First-principles data

* C4N4NbTa6W (space group Fmm2): PBEsol formation energy -0.78 eV per atom
* AsPRh (space group P2_1/c): WC (remark: doubtful: it includes the strain energy of another functional's geometry) formation energy -0.65 eV per atom
* Ti2Nb2In (space group C2/m): PET-OMAD-S (machine-learned potential) formation energy -0.05 eV per atom
* ScBiO3 (scandium bismuth oxide) (space group P2_1/c): r2SCAN formation energy -2.52 eV per atom
* GePt4Si3Zr4 (space group Pm): PET-OMat-S (machine-learned potential) formation energy -1.13 eV per atom
* Cd4SSe3Te6Zn6 (space group Cm): PBEsol formation energy -0.44 eV per atom
* Sn2Te5 (tin telluride) (space group C2/m): r2SCAN formation energy -0.10 eV per atom
* BaCd2Rb2S3Se (space group Cm): PET-MAD-S 1.6 (machine-learned potential) formation energy -1.39 eV per atom